Simulation summary

La2AgCu (110) surface (space group Pmc21), slab thickness = 3.7 Å / BEEF-vdW / density of electronic states g(E) within roughly 0.2 eV on either side of the Fermi level 1.755 states/eV per atom
Tc2P3 (100) surface (space group C2/m), slab thickness = 5.1 Å / HSE06 / density of electronic states g(E) within roughly 0.2 eV on either side of the Fermi level 0.447 states/eV per atom